First-principles data

HSE06 gives Sn2CdMgP4 (No. 82) a calculated E_g^dir of 1.72 eV, a calculated electronic band gap E_g with SOC included of 1.70 eV and a calculated spin-orbit-corrected direct band-gap energy of 1.70 eV.